Simulation summary

We ran DFT (LDA) on the palladium oxide PdO<sub>2</sub> [P6<sub>3</sub>mc, No. 186] and found that its effective mass of electrons is 0.75 m₀.

We ran DFT-r2SCAN on the silver cadmium aluminum selenide AgCd<sub>2</sub>AlSe<sub>4</sub> [I-42m, No. 121] and found that its effective mass of electrons is 0.13 m₀.

We ran TASK on ordered Rb<sub>0.5</sub>Na<sub>0.5</sub>LiS [P4mm, No. 99] and found that its effective mass of electrons is 0.47 m₀.

When PdCsO<sub>6</sub>Cl [P312, No. 149] is calculated with MN12-L (remark: doubtful), the effective mass of electrons is 2.89 m₀.

When BaSr<sub>2</sub>BN<sub>3</sub> [P4/mmm, No. 123] is calculated with HLE17, the effective mass of electrons is 0.41 m₀.

We ran DFT-PBEsol on SnCu<sub>2</sub>BaS<sub>3</sub>Se [P1, No. 1] and found that its effective mass of electrons is 0.22 m₀.

When B<sub>5</sub>P<sub>3</sub>AsSb [R3m, No. 160] is calculated with DFT-HSE06, the effective mass of electrons is 0.31 m₀.

When Sc2GaAlN4 [I-4] is calculated with DFT-r2SCAN, the effective mass of electrons is 1.78 m₀.

When the rubidium rhodium telluride RbRhTe<sub>2</sub> [R3m, No. 160] is calculated with vdW-DF2, the effective mass of electrons is 0.26 m₀.

When the calcium cadmium tin oxide CaCdSn<sub>2</sub>O<sub>6</sub> [Imm2, No. 44] is calculated with TASK, the effective mass of electrons is 0.30 m₀.

When ordered Mg<sub>0.5</sub>Zn<sub>0.5</sub>KF<sub>3</sub> [Fm-3m, No. 225] is calculated with optB86b-vdW, the effective mass of electrons is 0.53 m₀.

We ran DFT (LDA) on CsLiZrF6 [P312] (remark: doubtful) and found that its effective mass of electrons is 1.21 m₀.